CdSe (P4$_{2}$/mnm) by r2SCAN → calculated band gap 1.20 eV; vs measured: CdSe (phase not stated): band gap 1.7 eV (bulk macrocrystals)